Simulation summary

- Cs4Cu3F10 [C2/m, no. 12]: r2SCAN+U largest spin moment within a sphere 0.79 μB
- Mn2Ir6B [Fm-3m, no. 225]: r²SCAN largest spin moment within a sphere 3.91 μB